Simulation summary

[r2SCAN+rVV10] AuRhCl4 (C2/c): computed electronic band gap of a single layer = 2.06 eV, computed minimum vertical band gap of the free-standing layer = 2.10 eV, computed monolayer band gap with spin-orbit coupling = 2.01 eV
[r2SCAN meta-GGA] Ba2CuF6 (Cmce), (001) surface, ending in half a plane of F over F, from the bulk band edges: EA = 4.5 eV
[HSE06 hybrid DFT] Sr2TaN3 (Cmc21, orthorhombic), H_i defect: (1+/1−) transition level above the valence band = 2.25 eV, (1+/1−) transition level below the conduction band = 1.03 eV
[r2SCAN+U] LuFe0.25Ni0.75O3 (Pnma, orthorhombic), substitutionally disordered alloy: E_mix = 7.4 meV per atom, solid-solution interaction parameter W = 0.198 eV per shared site, net spin magnetic moment per atom = 0.40 μ_B/atom, ρ = 8.90 g cm⁻³, relative volume deviation from Vegard's law = 0.3 %
[r2SCAN with HSE06 band edges] tetragonal Sr2ZnMoO6, v_Mo defect: number of singly occupied orbitals in the -6 charge state = 0.00
[r2SCAN with HSE06 band edges] ZnInGaO4 (R3m, rhombohedral), O_i defect, growth conditions most conducive to defect formation: formation energy (EF = Eg/2) = 2.91 eV
[r2SCAN with HSE06 band edges] tuite (Ca3(PO4)2), O_i defect, growth conditions most conducive to defect formation (remark: further charges may be stable): formation energy (EF = Eg/2) = 2.14 eV
[r2SCAN+rVV10 with HSE06 band edges] Sr3AlSb3 (Cmce), Er on Sr's site, site 8f at 0 0.19 0.15, in the growth that favours it most: formation energy in the +1 charge state with the Fermi level at the valence band maximum = 0.20 eV, formation energy in the 0 charge state with the Fermi level at the valence band maximum = 1.20 eV